Computed values

Formula, Symmetry, System, measured, Theory, Result
Al4P3As, Cm, -, -, DFT-PBE, unit-cell parameter a 13.04 angstrom; cell parameter along the b axis 3.932 angstrom; length of lattice vector c 6.810 angstrom; ρ 2.664 g cm⁻³; average nearest-neighbor distance 2.392 angstrom; β (conventional cell) 100.0 deg
Ni3PtSi4, Pm, +4.5% [100]/[010] shear strain, -, WC, calculated band gap Eg 0.00 eV
thiospinel CuS4V2, -, pressure: 1.5 GPa, "CuS4V2 (spinel, Fd-3m) at ambient pressure: band gap = 0 eV (a metal, no gap)", vdW-DF-cx, calculated band gap Eg 0.00 eV
Al3In3N4P2, P3m1, pressure: 6 GPa, -, DFT-r2SCAN, DOS within ~0.4 eV of EF 0.066 states/eV per atom
ordered Ga0.75Al0.25As, Cm, -4.5% (010) biaxial strain, -, DFT (LDA), longest Ga–neighbour distance in the first coordination sphere 2.423 angstrom; strain perpendicular to the (010) plane 3.763 %
In3SbSeTe5, Cm, -, -, DFT-PBEsol, average nearest-neighbor distance at the 6-coordinate In site 2.995 angstrom
BaCu, P6_3/mmc, +1.2% (11-20) biaxial strain, -, DFT-PBE, DOS within ~0.2 eV of EF 0.666 states/eV per atom; strain energy 1.046 meV/atom; mean biaxial stress (tension positive) 0.397 GPa
Al4CuRh, I422, -, -, PET-OMat-S (machine-learned potential), lowest optical-branch frequency at the BZ center (negative for an imaginary mode) 126.5 1/cm